First-principles data

MnPtSe3S, sheet by PBE => highest spin magnetic moment among all atomic sites 3.023 Bohr magnetons, mixing enthalpy ΔH_mix with respect to MnPtS4 and MnPtSe4 in the same 2D structure 0.995 meV/atom